First-principles data

Task: estimate the DFT (PBEsol) result for ReV3Ta2 [R-3m, #166].
Answer: computed band gap 0.00 eV